DFT results

1. Na2CdSnCl6 in R3, neutral Na vacancy (site 2 of 2), 40-atom cell: hybrid DFT (HSE06) calculated maximum bandgap in the neighbourhood of the Fermi energy 3.260 eV, calculated energy gap between occupied and unoccupied states 0.000 eV
2. Cr1 O5 P1 Zn1 in P-1: hybrid DFT (HSE06) calculated maximum bandgap in the neighbourhood of the Fermi energy 4.183 eV, calculated energy gap between occupied and unoccupied states 4.183 eV, largest on-site spin moment 2.527 μB